Simulation summary

SCAN run on tetragonal AgLiCuS₂ [I-4m2, tetragonal] finished: N(E) within ~0.2 eV of EF = 0.549 states/eV per atom
rev-vdW-DF2 run on monoclinic LiO₈ [C2/m, monoclinic], +2% biaxial strain in the (001) plane finished: N(E) within ~0.2 eV of EF = 0.407 states/eV per atom, E_strain = 2.583 meV atom⁻¹, average in-plane stress (σxx + σyy)/2 (tensile > 0) = 1.793 GPa
DFT-PBEsol run on HfWO4 [P4/mmm] finished: N(E) within ~0.2 eV of EF = 0.680 states/eV per atom
DFT-r2SCAN run on rock salt titanium nitride [Fm-3m, cubic] finished: N(E) within ~0.2 eV of EF = 0.407 states/eV per atom, Fermi-surface average of vF = 7.348 10⁵ m/s
DFT (LDA) run on LaIr3Si2 [P6/mmm] finished: N(E) within ~0.2 eV of EF = 0.246 states/eV per atom
LAK run on hexagonal LaHg₂ [P6/mmm, hexagonal] finished: N(E) within ~0.2 eV of EF = 0.803 states/eV per atom
DFT-r2SCAN run on trigonal Pb₅C₃Ge₂ [P3m1, trigonal], at 1 GPa finished: N(E) within ~0.2 eV of EF = 0.201 states/eV per atom
DFT-r2SCAN run on hexagonal SnMoSe₄ [P-6m2, hexagonal] finished: N(E) within ~0.2 eV of EF = 0.235 states/eV per atom